DFT results

[DFT (LDA)] YSe in Fm-3m, cubic, lattice fixed to that of YS: bulk modulus = 159 GPa [measured: unstrained YSe (Fm-3m): bulk modulus = 82 GPa]
[DFT-r2SCAN] KAsSiO in R3m, rhombohedral: formation energy = -0.68 eV/atom
[DFT-PBE] CoPt2NiSi4 in Pm, +1.5% biaxial strain in the (001) plane: volume = 13.8 Å³/atom
[DFT-PBEsol] Ta2ZrC3 in C2/m, monoclinic: shortest distance from Ta to its first shell of neighbours = 2.210 Å, longest distance from Ta to its first shell of neighbours = 2.264 Å
[AM05] ordered CuCd0.5Zn0.5O2 in Pm, monoclinic: magnetic moment = 0.00 μB/atom
[DFT-PBEsol] AlIn2YN4 in Pm, monoclinic: mean distance from the In site to its 4 nearest neighbours = 2.154 Å
[PBE+U] VPtMgO4 in Imma, orthorhombic: lattice constant a = 6.195 Å, lattice constant b = 6.395 Å, lattice constant c = 8.378 Å
[SevenNet-l3i5 (machine-learned potential)] rock-salt HfC in Fm-3m, +1.5% uniaxial strain along [001], other dimensions held (remark: without LO-TO splitting): highest zone-center phonon = 312 cm-1
[SevenNet-l3i5 (machine-learned potential)] AuCuSnBi in P3m1, +2% biaxial strain in the (11-20) plane, other dimensions held (remark: without LO-TO splitting): highest zone-center phonon = 134 cm-1
[DFT (LDA)] CdHgS2 in P3m1, +2% uniaxial strain along [11-20]: calculated smallest direct gap = 0.151 eV
[PBE+D3(BJ)] SnSTe in P3m1, at 6 GPa: change in volume = -10.37 %
[DFT-PBE] LaTe in Fm-3m, cubic, lattice fixed to that of CeTe: density of states within about 0.2 eV of the Fermi level = 0.630 states/eV per atom, mean Fermi velocity = 6.912 10⁵ m/s